When YAlO3 (space group Imma) is calculated with PBEsol (remark: without LO-TO splitting), the maximum zone-center phonon frequency (no LO-TO splitting) is 760 1/cm.
We ran PET-OMat-S (machine-learned potential) on Cr3Hf2ZrN6 (space group No. 38) (shear strain of +1.5% between the [010] and [100] directions) and found that its energy relative to the unstrained structure is 0.813 meV atom⁻¹ and its shear stress component is 1.645 GPa.
When NiFe (space group P-6m2) is calculated with PET-OMat-S (machine-learned potential), the formation enthalpy is 0.0 eV per atom.
We ran HSE06 on MgCuP (space group No. 62) (shear strain of +1.5% between the [100] and [001] directions) and found that its theoretical smallest direct gap is 1.445 eV.
When MgS2 (space group No. 166) (initial space group R-3m) is calculated with revPBE+D4, the theoretical band gap is 1.0 eV.
When a 2D slab of SnSSe is calculated with PW91 (remark: doubtful), the electron affinity is 5.1 eV.
When Pb2HfRuO6 (space group No. 107) is calculated with PBEsol, the volume per atom is 13 Å³ per atom.
We ran PBEsol on HfTa (space group No. 65) (keeping the TiTa lattice) and found that its DOS(EF) is 1.496 states/eV per atom, its mean carrier speed at the Fermi energy is 4.825 10⁵ m/s, its shear modulus (VRH average) is 55.38 GPa, its Young's modulus (Voigt–Reuss–Hill average) is 153.6 GPa, its ν_VRH is 0.387 and its longitudinal wave speed cL in a polycrystal is 4.141 km/s.